DFT results

Within r²SCAN, V4Ni2C (Fd-3m) is found to have a mean Bader charge on vanadium atoms of 1.02 e, a mean Bader charge on nickel atoms of -1.07 e and a mean Bader charge on carbon atoms of -1.94 e. Within r²SCAN, PdHf4C2 (Cmcm) is found to have a mean Bader charge on hafnium atoms of 1.64 e, a mean Bader charge on palladium atoms of -2.11 e and a mean Bader charge on carbon atoms of -2.23 e. Mn3Fe2VP6O24 (P1) was studied in r2SCAN+U, where its mean Bader charge on manganese atoms equals 2.04 e, its mean Bader charge on iron atoms equals 1.58 e, its mean Bader charge on vanadium atoms equals 2.33 e, its mean Bader charge on phosphorus atoms equals 3.90 e and its mean Bader charge on oxygen atoms equals -1.46 e. Pd8MgTe2 (C2/m) was studied in r²SCAN, where its mean Bader charge on magnesium atoms equals 1.61 e, its mean Bader charge on palladium atoms equals -0.28 e and its mean Bader charge on tellurium atoms equals 0.31 e.